First-principles data

monoclinic TiTa4VC4 (titanium tantalum vanadium carbide) in #12, molybdenum-for-tantalum substitution (Mo_Ta) (site 1 of 2), Mo doping level: 25% by PBE -> density of states within about 0.4 eV of the Fermi level 0.381 states/eV per atom
trigonal SnSi2 (tin silicide) in #156 by PBE (remark: doubtful: the gap is so narrow that the bands may be crossed or inverted) -> calculated band gap 0.12 eV
hexagonal CuGa2SiN4 in #187, neutral missing silicon atom (VSi), 32-site supercell by PBEsol -> mean outward shift of the defect site's first shell of neighbours 0.377 Å, largest shift of a host atom 0.762 Å
cubic Ga4P3N in #215, neutral missing nitrogen atom (VN), 32-site supercell by PBE -> mean outward shift of the defect site's first shell of neighbours 0.224 Å, largest shift of a host atom 0.224 Å
orthorhombic Nb-W compound NbW in #65 by SevenNet-0 (machine-learned potential) -> volume 17.1 Å³/atom
tetragonal Mg-Pb compound MgPb in #123, (110) surface, slab thickness = 15.7 Å by PBE -> work function 3.77 eV
Hf2V2S3Se5, 2D form by PBEsol -> formation energy -1.06 eV/atom
tetragonal SrCa3Pb2Ti2O12 in #81 by MACE-MPA-0 (machine-learned potential) -> formation energy -2.52 eV/atom